Calculated properties

rev-vdW-DF2 run on CHNH* → CNH* + H* step on ruthenium/silicon-terminated CsCl-type RuSi(110) (remark: this method missed its lab check) finished: activation barrier from the adsorbed reactant = 0.84 eV
r²SCAN+rVV10 run on Al(NMe2)3 adsorbed on bare RuAl(110), coverage 1.00 per nm², intact finished: shortest bond from adsorbate Al to surface Al = 2.73 Å, shortest bond from adsorbate Al to surface Ru = 2.64 Å, shortest bond from adsorbate N to surface Ru = 2.27 Å, shortest bond from adsorbate H to surface Ru = 2.00 Å, largest change in Al-N bond length on adsorption = 0.140 Å, largest change in C-H bond length on adsorption = 0.058 Å
optB88-vdW on rev-vdW-DF2 geometries run on bare Mo(110), ordered monolayer of the sulfonic acid C18H38O3S (R-SO3H → RSO3* + ½ H2, R = octadecyl), 4.77 molecules per nm², 1 per cell (remark: not checked against measurements) finished: reaction energy per molecule (from the uncoated surface and the gas, negative if favourable) = -4.70 eV
r2SCAN meta-GGA run on a-InGaZnO (In:Ga:Zn = 2:1:2), In atom (bonded to 6 O at 2.07 to 2.51 Å), defect-free, melt-quenched sample 2 (remark: such values missed their lab check, which had only other elements; a learned potential made the glass) finished: quadrupole coupling C_Q of ¹¹⁵In = -301 MHz, field-gradient asymmetry η = 0.88
r2SCAN meta-GGA run on diamond cubic Si (space group Fd-3m), N on Si's site next to Se on Si's site, charge 0, C3v symmetry, local vibrational mode: the only one, 2-fold degenerate (remark: a nearby empty level may soften the modes too much) finished: isotope shift of the harmonic wavenumber (¹⁵N in place of ¹⁴N at the defect's N) = -17.7 cm-1
r2SCAN meta-GGA run on P42/mnm phase of SnO2 in which molybdenum substitutes for 3.12% of the tin atoms (8.6×10²⁰ dopants per cm³), periodically doped with neutral impurities, r2SCAN cell parameters from before doping, excluding SOC (remark: not checked against measurements; dopant states pin the Fermi level, so the carrier count is an estimate) finished: Fermi level above the conduction band edge = 0.285 eV
r²SCAN+rVV10 run on 0.25 ML O(hcp)/Ru(0001)-(2×2), surface Ru atom (bonded to O and 9 Ru, and to Cl of the adsorbate; 1.1 Å below the adsorbate-free surface's top heavy atom; one of 2 alike) beside the adsorbed product of the step HfCl4 → HfCl3* + Cl*, 0.99 nm⁻² coverage (remark: the product may have lower forms) finished: bond length Ru-O = 2.03 Å, shortest bond length Ru-Ru = 2.58 Å, longest bond length Ru-Ru = 2.85 Å, bond length Ru-Cl (to the adsorbate) = 2.51 Å
PBEsol ΔSCF on HSE06 geometries run on model 4 of SiO2 on polar 4H-SiC surfaces, C atom (bonded to 1 C at 1.57 Å and 3 Si at 1.94 to 1.95 Å; 1.7 Å from the defect's centre; 3.2 Å into the 4H-SiC from the interface at the C face (000-1) of 4H-SiC) at a Si vacancy (charge +1; spin moment 1 μB; 3.9 Å into the 4H-SiC from the interface at the C face (000-1) of 4H-SiC) in a stack (remark: atoms' shifts narrowly missed their lab check; one small model of the interface; the mean of any spin-split line; atoms move off their sites) finished: core-level C 1s binding-energy shift (relative to the same atom without the defect) = 0.99 eV
r²SCAN+rVV10//rev-vdW-DF2 run on conversion of adsorbed C2H6 to 2 CH3 adsorbates on the (210) surface of HfSi (Si-terminated, axis order b < c < a) (remark: not checked against measurements) finished: reaction energy (each species adsorbed separately) = 0.68 eV
optB88-vdW//rev-vdW-DF2 run on splitting of CH2NH* into co-products CH2* and NH* on the (110) face of tungsten (remark: not checked against measurements) finished: reaction energy (each species adsorbed separately) = -1.14 eV
r²SCAN-D4//ωB97X-D3(BJ) run on gas-phase NCO⁺ formation via e⁻ + Si(NCO)3 → Si(NCO)2 + NCO⁺ + 2e⁻ (remark: not checked against measurements) finished: thermochemical threshold energy at 0 K = 15.19 eV
transition-state theory on rev-vdW-DF2//r²SCAN+rVV10 run on a-SiO2 (4.1 OH/nm²), RuO4 adsorbed on a full inhibitor layer of CF3COOH (bound by CF3COOH + OH* → C2O2F3* + H2O; 3.4 per nm²), less one molecule per cell,, 1.45 nm² supercell (remark: not checked against measurements; one patch of a glass that a learned potential made; the slab has a lower form; with estimated vibrations) finished: Arrhenius activation energy of molecular desorption (250 °C) = 0.26 eV, log10 of the rate constant of molecular desorption in s⁻¹ (150 °C) = 12.2, log10 of the rate constant of molecular desorption in s⁻¹ (250 °C) = 12.9